First-principles data

Compound  Space group  Case  Functional  Effective mass of electrons [m_e]
WMo3S8  P-6m2  -  PBE  0.59
Sc2InAlO6  P-6m2  -  TPSS  0.55
WSSe  -  freestanding sheet, +0.8% in-plane biaxial strain  PW91  0.33
Sr2HfZrO6  Pmm2  at 6 GPa  PBEsol  0.54
Al3Sb2As  P3m1  -  r²SCAN+D3(BJ)  0.14
BaPbHf2O6  P4/mmm  -3% biaxial strain in the (001) plane  LDA  0.73
Sr3HfZr2O9  P4/mmm  uniaxial strain ∥ [001]: +1%  r2SCAN  0.52
GeSi2O6  C222  +1.2% equibiaxial strain in (100)  r2SCAN  0.53
Rb4Si2GeCS2  Cm  +2.4% strain along the [100] axis, no transverse cell relaxation  PBE  0.26
Cd5S4Se  Imm2  -  r2SCAN  0.14
Sn2GeSiO8  Pm  +0.75% equibiaxial strain in (001)  LDA  0.23
InScZnO4  R3m  -  r²SCAN+rVV10  0.28
Ga4TeSeS2  P3m1  -  PBEsol+D3(BJ)  0.11
Cd2Mg2S3Se  Cm  -  PBEsol  0.17
Ga3AlN4  Pm  -  PBEsol  0.21
Sn4S7Se  R3m  +3.6% biaxial strain in the (0001) plane  PBEsol  0.23